- C20H20MnN6O10 (P-1): r²SCAN+rVV10 depth of the other spin channel's band edge below the valence band maximum 1.40 eV, energy separation between the spin-up and spin-down conduction band minima 0.00 eV
- Eu₂ScMoO₆ (P2₁/c): r²SCAN+U local magnetic moment on Eu 6.35 μ_B, local magnetic moment on Mo 1.11 μ_B
- Zr₄SiAs (P4/mcc): r2SCAN average interband contribution to Im(ε) in the 800–2500 nm range 34
- C₁₀H₁₆O₅ (P1̄): r²SCAN+rVV10 average Bader charge of C 0.43 e, average Bader charge of H 0.11 e, average Bader charge of O -1.21 e
- LiPbBrCl₂ (Cmcm): HSE06 calculated smallest direct gap 4.65 eV, calculated band gap with SOC 3.98 eV, calculated smallest direct gap including spin–orbit coupling (SOC) 4.04 eV
- ScPdCuAu (I4̄m2): r2SCAN density of states at the Fermi energy including spin-orbit interaction 0.39 per eV per atom
- YRuRh₂Ga₄ (R3̄m): r2SCAN interband contribution to ε_2 at 3 eV 12, interband contribution to ε_2 at 5 eV 7.2
- MgNiCuIn (F-43m): r2SCAN abs. cross section per particle volume (small sphere in water, 400–700 nm) 16 μm²/μm³, abs. cross section per particle volume (small sphere in water, 700–1350 nm) 8.5 μm²/μm³
- Tl₂MnF₄ (I4/mmm): r²SCAN+U electron occupation of the 6s subshell per thallium atom 1.9, Tl 6s-band center vs. VBM (occupied states) -3.69 eV, electron occupation of the 6p subshell per thallium atom 0.5, Tl 6p-band center vs. VBM (occupied states) -4.42 eV, electron occupation of the 3d subshell per manganese atom 5.1, Mn 3d-band center vs. VBM (occupied states) -1.74 eV
- PdInGa3 (P21/m): r2SCAN product of resistivity and electron mean free path along the least favourable axis 23.9 ×10⁻¹⁶ Ω m²
- Hf₂CuGe₂ (C2/m): r2SCAN shear modulus of elasticity 78.9 GPa, elastic modulus 201 GPa, Poisson's ratio 0.27, crystal density 11.2 g/cm³, bulk modulus 149 GPa, A^U 0.36
- BiPaCl2F6 (Pmmn): r²SCAN+rVV10 average Bader volume per Bi atom 20.0 Å3, average Bader volume per Pa atom 15.7 Å3, average Bader volume per Cl atom 30.5 Å3, average Bader volume per F atom 15.3 Å3
- Zr2Ti3Ru (R-3m): r2SCAN unscreened Drude plasma energy 2.85 eV, minimum unscreened ħω_p over polarizations 2.67 eV, lowest plasmon excitation energy 10.53 eV, percentage of solar radiation absorbed by an opaque slab 39 %, visible light transmittance of a 10 nm film 14 %, width of the photon-energy range with hyperbolic dispersion 0.00 eV
- TlSrFe₂Br₈ (P1): HSE06 max abs(m) in Fe atomic spheres 3.91 μ_B, max abs(m) in Br atomic spheres 0.17 μ_B
- LaMn₂AsN₂ (P2₁/m): r2SCAN average Bader volume per La atom 20.5 Å3, average Bader volume per Mn atom 10.2 Å3, average Bader volume per As atom 24.5 Å3, average Bader volume per N atom 14.2 Å3
- C5H8S2 (P21/c): r²SCAN+rVV10 elastic constant C11 21.9 GPa, elastic constant C12 7.7 GPa, elastic constant C13 9.3 GPa, elastic constant C22 22.9 GPa, elastic constant C23 5.3 GPa, elastic constant C33 29.0 GPa
- CsKPtS2 (Imm2): r²SCAN+rVV10 conduction-band effective mass 1.00 m₀
- NbPd₁₂Cu₃ (P4/mmm): r2SCAN interband contribution to ε_2 at 3 eV 16, interband contribution to ε_2 at 5 eV 6.0
- Pd₂Cu₃Zn₄ (C2/m): r2SCAN width of the photon-energy range with hyperbolic dispersion 0.00 eV, average interband contribution to Im(ε) in the 800–2500 nm range 22
- SrPtZn (Pnma): r2SCAN reflectance at 450 nm 47 %, reflectance at 550 nm 57 %, reflectance at 633 nm 51 %, reflectance at 650 nm 50 %
- VWFe₂ (P4/mmm): r2SCAN V_zz at the Fe nucleus -0.99 ×10²¹ V/m², iron electric field gradient (EFG) asymmetry parameter 0.00
- Rb₃MgCd₂Br₉ (P3̄m1): r²SCAN+rVV10 E(VB) − E(VB−1) 0.00 eV
- Au₂F₅ (P1̄): HSE06 calculated smallest direct gap 1.77 eV, calculated band gap with SOC 1.58 eV
- Y₃Pt₂ (R3̄): r2SCAN interband contribution to ε_2 at 3 eV 6.9, interband contribution to ε_2 at 5 eV 8.1
- Ba₂Zn₃Al₅ (P4̄m2): r2SCAN D(E_F) 0.45 per eV per atom
- SrNiRuB₂ (I4̄m2): r2SCAN electron occupation of the 3d subshell per nickel atom 8.8, occupied Ni 3d band center relative to the Fermi level -2.53 eV, electron occupation of the 4d subshell per ruthenium atom 7.3, occupied Ru 4d band center relative to the Fermi level -3.36 eV, electron occupation of the 2p subshell per boron atom 2.6, occupied B 2p band center relative to the Fermi level -3.38 eV
- Sc₅Al₄ (P6₃/mcm): r2SCAN average volume per atom 20.4 Å3/atom
- Mg₄Cu₂Zn (R3̄m): r2SCAN free-carrier plasma frequency 6.75 eV, rms band velocity at the Fermi level 10.4 ×10⁵ m/s, λ × ρ_0 11.7 ×10⁻¹⁶ Ω m², lowest free-carrier plasma energy 6.28 eV, maximum Drude plasma frequency 6.98 eV, product of bulk resistivity and mean free path (ρ_0λ) along the optimal axis 11.1 ×10⁻¹⁶ Ω m²
- Rb2CeNb2O7 (Cmcm): r²SCAN+U magnetization M 0.00 Bohr magnetons per atom
- RaYbCuS₃ (Cmcm): r2SCAN electron occupation of the 5d subshell per ytterbium atom 2.1, electron occupation of the 4f subshell per ytterbium atom 13.3, occupied Yb 4f band center relative to the Fermi level -1.43 eV, electron occupation of the 3d subshell per copper atom 9.7, occupied Cu 3d band center relative to the Fermi level -1.90 eV, electron occupation of the 3p subshell per sulfur atom 5.0
- Hf₂WPd (P4/mmm): r2SCAN average interband contribution to Im(ε) in the 800–2500 nm range 34
- RbPbScCl6 (P-31c): r²SCAN+rVV10 ab-plane hole mass 11 m₀, hole eff. mass (c direction) 28 m₀